DFT results

## tetragonal Ba$_{2}$HgSn (P4/mmm)
PET-MAD-S 1.6 (machine-learned potential) results
K$_{0}$: 34 GPa

## SnAsSe$_{3}$, 2D slab
r2SCAN+D3(BJ) results
formation energy: -0.17 eV/atom

## rock-salt PbSe (Fm-3m)
SevenNet-0 (machine-learned potential) results
formation energy: -0.58 eV/atom
expt.: formation enthalpy = -102.9 kJ/mol (298 K)

## monoclinic Ta$_{2}$Nb$_{5}$V$_{5}$ (P2/c), 2/2 superlattice
PBEsol results
volume: 15.7 A^3/atom

## Ba2AgIrS4 (C2/m), 1 + 1 superlattice
PET-MAD-S 1.6 (machine-learned potential) results
volume: 25.8 A^3/atom

## Mg4RhAu2Ag (R-3m)
r2SCAN results
electronic DOS in a window of about ±0.4 eV centered on the Fermi energy: 0.322 states/eV per atom

## Ti10VCr (P-62m), 2 + 2 superlattice
r2SCAN results
formation energy: 0.09 eV/atom

## tetragonal WNi$_{3}$ (P4/mmm)
r2SCAN results
formation energy: 0.10 eV/atom